Formula & Symmetry & Case & Method & Remark & Result \\
\hline
Sb₄Si₃O₁₂ & I-43d, cubic & - & r2SCAN & - & formation energy per atom -2.17 eV/atom \\
TlCa3InTe4 & P4/nmm & - & r2SCAN & - & net magnetization 0.00 μB/atom \\
PdPtHg₂Bi₂ & P-1, triclinic & (001) face & RPBE & relaxed again to a volume 10% larger than its try's & RPBE ΔE_ads(*O) 1.34 eV; E_ads of OOH (RPBE) 4.07 eV; RPBE ΔΔE_ads (O − OOH) -2.73 eV \\
Na₂SrTh₂N₄ & R-3m, rhombohedral & - & r2SCAN+rVV10 & - & formation energy per atom -1.21 eV/atom \\